First-principles data

Task: estimate the r²SCAN with HSE06 band edges result for Hf_Nb in Wadsley–Roth Nb₉O₂₁(PO₄) (I4̄, #82) (8g site at (0.11, 0.22, -0.01)) (remark: By its imaginary polar vibration the perfect crystal would distort at 0 K, and these numbers are for the undistorted form).
Answer: number of unpaired spins in charge state +2 1, number of unpaired spins in charge state +1 0.00 and number of unpaired spins in charge state -1 0.00

Q: What does r²SCAN+rVV10 with HSE06 band edges give for V_Pd in monoclinic PdSe₂ (P2₁/c, #14) (remark: further charges may be stable)?
A: The number of unpaired spins in charge state -1 is 1 and the number of unpaired spins in charge state -2 is 0.00.

Task: estimate the r²SCAN with HSE06 band edges result for V_Ge in monoclinic SrGa₂Ge₂O₈ (P2₁/c, #14) (atomic position 4e: 0.44, 0.7, 0.06) (remark: further charges may be stable).
Answer: number of unpaired spins in charge state +3 1, number of unpaired spins in charge state +2 0.00, number of unpaired spins in charge state +1 1, number of unpaired spins in charge state 0 0.00, number of unpaired spins in charge state -2 0.00 and number of unpaired spins in charge state -4 0.00

Q: What does r²SCAN with HSE06 band edges give for Ce_Cd in tetragonal Cd₂OSe (I4̄2d, #122) (remark: further charges may be stable)?
A: The number of unpaired spins in charge state +2 is 0.00 and the number of unpaired spins in charge state +1 is 1.

Task: estimate the r²SCAN+rVV10 with HSE06 band edges result for P on Si's site in AgCuCdSiTe4 (I-4).
Answer: number of unpaired spins in charge state +1 0.00, number of unpaired spins in charge state 0 1 and number of unpaired spins in charge state -1 0.00

Task: estimate the r²SCAN with HSE06 band edges result for V_F in alpha-Li₃AlF₆ (site at 0.03 0.1 0.64, multiplicity 4, Wyckoff letter a).
Answer: number of unpaired spins in charge state +1 0.00, number of unpaired spins in charge state 0 1 and number of unpaired spins in charge state -1 0.00

Task: estimate the r²SCAN+rVV10 with HSE06 band edges result for As on S's site in Al4(P2S6)3 (C2) (site 4c at 0.08 0.18 0.23).
Answer: number of unpaired spins in charge state +1 0.00, number of unpaired spins in charge state 0 1 and number of unpaired spins in charge state -1 0.00

Q: What does r²SCAN with HSE06 band edges give for Alᵢ in cubic Li₃AlN₂ (Ia3̄, #206) (remark: further charges may be stable)?
A: The number of unpaired spins in charge state +3 is 0.00, the number of unpaired spins in charge state +2 is 1 and the number of unpaired spins in charge state +1 is 0.00.

Q: What does r²SCAN with HSE06 band edges give for F_Te in monoclinic Cu₂TiTe₃ (C2/m, #12) (4i position, fractional coordinates 0.42, 0, 0.64)?
A: The number of unpaired spins in charge state +1 is 0.00 and the number of unpaired spins in charge state 0 is 1.

Q: What does r²SCAN with HSE06 band edges give for Li_Mg in orthorhombic BaMgF₄ (Cmc2₁, #36)?
A: The number of unpaired spins in charge state +1 is 0.00, the number of unpaired spins in charge state 0 is 1 and the number of unpaired spins in charge state -1 is 0.00.

Q: What does r²SCAN+rVV10 with HSE06 band edges give for As_Se in rhombohedral CuAlP₂Se₆ (R3, #146) (site 9b, x/a = 0.03, y/b = 0.65, z/c = 0.98)?
A: The number of unpaired spins in charge state +1 is 0.00, the number of unpaired spins in charge state 0 is 1 and the number of unpaired spins in charge state -1 is 0.00.

Task: estimate the r²SCAN with HSE06 band edges result for Co on Zr's site in ZrSi2O6 (C2/c) (remark: further charges may be stable).
Answer: number of unpaired spins in charge state 0 5, number of unpaired spins in charge state -1 4 and number of unpaired spins in charge state -2 3

Q: What does r²SCAN with HSE06 band edges give for Oᵢ in rhombohedral ordered Mg₀.₅Zn₀.₅O (R3̄m, #166) (remark: further charges may be stable)?
A: The number of unpaired spins in charge state +1 is 1, the number of unpaired spins in charge state 0 is 0.00 and the number of unpaired spins in charge state -2 is 0.00.

Q: What does r²SCAN with HSE06 band edges give for V_Sr in Ruddlesden-Popper SrLa₂Al₂O₇?
A: The number of unpaired spins in charge state -1 is 1 and the number of unpaired spins in charge state -2 is 0.00.

Q: What does r²SCAN with HSE06 band edges give for F on O's site in CaPdP2O7 (Imma) (site 8h at 0 0.06 0.7)?
A: The number of unpaired spins in charge state +1 is 0.00 and the number of unpaired spins in charge state 0 is 1.

Task: estimate the r²SCAN with HSE06 band edges result for O_P in monoclinic Be₂Ge₂As₃P (C2, #5).
Answer: number of unpaired spins in charge state +1 0.00, number of unpaired spins in charge state 0 1, number of unpaired spins in charge state -1 0.00 and number of unpaired spins in charge state -2 1

Q: What does r²SCAN with HSE06 band edges give for V_Zr in rhombohedral Sr₆CaZr(BO₃)₆ (R3̄, #148)?
A: The number of unpaired spins in charge state -3 is 1 and the number of unpaired spins in charge state -4 is 0.00.

Task: estimate the r²SCAN with HSE06 band edges result for Thᵢ in orthorhombic Th₂O(PO₄)₂ (Cmce, #64).
Answer: number of unpaired spins in charge state +4 0.00, number of unpaired spins in charge state +2 0.00 and number of unpaired spins in charge state +1 1

Q: What does r²SCAN with HSE06 band edges give for N on O's site in Ba2InGaO5 (Imma) (site 4c at 0.25 0.25 0.25)?
A: The number of unpaired spins in charge state 0 is 1 and the number of unpaired spins in charge state -1 is 0.00.

Task: estimate the r²SCAN+rVV10 with HSE06 band edges result for P_Cr in orthorhombic CrO₃ (Ama2, #40).
Answer: number of unpaired spins in charge state +3 0.00, number of unpaired spins in charge state +2 1, number of unpaired spins in charge state +1 0.00, number of unpaired spins in charge state 0 1 and number of unpaired spins in charge state -1 0.00

Q: What does r²SCAN with HSE06 band edges give for Taᵢ in corundum-type Mg₄Ta₂O₉ (remark: further charges may be stable)?
A: The number of unpaired spins in charge state +5 is 0.00, the number of unpaired spins in charge state +4 is 1, the number of unpaired spins in charge state +3 is 0.00, the number of unpaired spins in charge state +2 is 1, the number of unpaired spins in charge state +1 is 0.00 and the number of unpaired spins in charge state -1 is 0.00.

Q: What does r²SCAN+rVV10 with HSE06 band edges give for Seᵢ in tetragonal ordered Cd₀.₅Zn₀.₅Se (P4̄m2, #115)?
A: The number of unpaired spins in charge state +1 is 1 and the number of unpaired spins in charge state 0 is 0.00.

Task: estimate the r²SCAN with HSE06 band edges result for F_S in orthorhombic IrS₂ (Pnma, #62) (Wyck. 4c, x/a = 0.49, y/b = 0.25, z/c = 0.72).
Answer: number of unpaired spins in charge state +1 0.00, number of unpaired spins in charge state 0 1 and number of unpaired spins in charge state -1 0.00

Q: What does r²SCAN with HSE06 band edges give for O vacancy in In2MoO6 (P42/mnm) (site 4f at 0.28 0.28 0) (remark: further charges may be stable)?
A: The number of unpaired spins in charge state +2 is 0.00 and the number of unpaired spins in charge state +1 is 1.